Q: What does r2SCAN meta-GGA give for S at a vacancy trap on the Al sublattice of TiAlN2 (titanium aluminum nitride) [I4_1/amd, No. 141] (remark: not checked against measurements; the small cell strains the interstitial, raising its energy; the lone vacancy reconstructs, with one Ti atom moved from its own site to a site of Al)?
A: The log₁₀ cv for 50% S trapping at 100 °C (cv in vacancies per host atom) is -15.3, the log₁₀ cv for 50% S trapping at 400 °C (cv in vacancies per host atom) is -8.6 and the log₁₀ cv for 50% S trapping at 800 °C (cv in vacancies per host atom) is -5.4.